First-principles data

r2SCAN run on bare (-111)-oriented monoclinic ZrO2 surface, recoil ejection of O from the surface, highest-lying O (2 O-Zr bonds to the surface) kicked 25° from the outward normal at a random open azimuth, 1.33 nm² in-plane cell, 0 K finished: mean O-Zr bond length between it and the substrate before the kick = 1.98 Å, initial Bader charge of the O recoil atom = -1.20 e, average net atomic charge (Bader) per Zr atom bonded to it before the recoil is applied = 2.62 e